DFT results

[r2SCAN] quartz-type BPO4 [P3_121]: density = 3.06 g cm⁻³, energy relative to competing phases = 27 meV atom⁻¹, cohesive energy Ec = 5.94 eV/atom; vs experimental value: density = 3.05 g/cm³ (high-pressure trigonal, quartz form, experimental density)